CuLaSb2 (P4/nmm); r²SCAN+rVV10; current spin polarisation (positive for majority spin): 0.0 %
NiTl (P6/mmm); r²SCAN+rVV10; current spin polarisation (positive for majority spin): 0.0 %; RMS Fermi velocity vF,rms: 5.94 10⁵ m/s; lowest Drude plasma frequency in any crystal direction: 3.06 eV; ρλ product: 13.2 10⁻¹⁶ Ω m²; ρ × λ (best axis): 6.3 10⁻¹⁶ Ω m²; ρλ along the worst axis: 29.1 10⁻¹⁶ Ω m²
YZn3 (Pnma); r²SCAN+rVV10; current spin polarisation (positive for majority spin): 0.0 %; RMS Fermi velocity vF,rms: 4.82 10⁵ m/s; lowest Drude plasma frequency in any crystal direction: 3.23 eV; ρλ product: 17.4 10⁻¹⁶ Ω m²; ρ × λ (best axis): 13.8 10⁻¹⁶ Ω m²; ρλ along the worst axis: 24.5 10⁻¹⁶ Ω m²
RhTe3 (C2/m); r²SCAN+D4; current spin polarisation (positive for majority spin): 0.0 %; RMS Fermi velocity vF,rms: 3.35 10⁵ m/s; lowest Drude plasma frequency in any crystal direction: 0.65 eV; max. plasma freq.: 3.29 eV; ρλ product: 45.9 10⁻¹⁶ Ω m²; ρ × λ (best axis): 17.8 10⁻¹⁶ Ω m²
C40 Si2Ta; r²SCAN; current spin polarisation (positive for majority spin): 0.0 %; lowest Drude plasma frequency in any crystal direction: 3.34 eV; largest principal plasma frequency: 4.20 eV; ρλ product: 19.7 10⁻¹⁶ Ω m²; ρ × λ (best axis): 19.5 10⁻¹⁶ Ω m²; ρλ along the worst axis: 20.3 10⁻¹⁶ Ω m²
Nb2ReTi (Fm-3m); r²SCAN; current spin polarisation (positive for majority spin): 0.0 %; lowest Drude plasma frequency in any crystal direction: 7.32 eV; largest principal plasma frequency: 7.32 eV; ρλ product: 5.4 10⁻¹⁶ Ω m²; ρ × λ (best axis): 5.4 10⁻¹⁶ Ω m²; ρλ along the worst axis: 5.4 10⁻¹⁶ Ω m²
BeIr2Lu2 (Immm); GGA-PBEsol; current spin polarisation (positive for majority spin): 0.0 %; difference between the maximum and minimum plasma frequencies: 2.25 eV
Ga2LiRh (Fm-3m); r²SCAN; current spin polarisation (positive for majority spin): 0.0 %